Computed values

formula  system  method  remark  result
α-cristobalite SiO₂ (101) with silanol number αOH = 4.9 nm⁻² (single silanols)  N atom (in C16H41N4Nb; bonded to 2 C and Nb) of reacted Nb(NtBu)(NEt2)3 (turned into C16H41N4Nb (with H2 from the slab, on O)), adsorbate coverage of 0.61 per nm²  PBEsol ΔSCF on r2SCAN+rVV10 geometries  not checked against measurements; other products may be lower  core-level N 1s binding-energy shift (relative to N bonded to 2 C and Nb in gaseous Nb(NtBu)(NEt2)3) 1.23 eV
(111) surface of TiN with a full oxygen overlayer where the next nitrogen layer would lie and hydrogen on every third oxygen atom  N atom (bonded to 2 H, and to Ti of the surface) of intact adsorbed NH2, adsorbate coverage of 1.08 per nm²  r2SCAN ΔSCF on r2SCAN+rVV10 geometries  not checked against measurements; an idealized termination; at best metastable, as a reacted form is lower; a bond of the surface opens; the hole is probably overscreened in this small cell  EB(N 1s) + Φ(adsorbate-free surface) − EB(N 1s of N bonded to 3 H in gas-phase NH₃) -3.11 eV; screening contribution to the N 1s binding energy shift with respect to N bound to 3 H in gaseous NH₃, with the work function of the adsorbate-free surface added -3.66 eV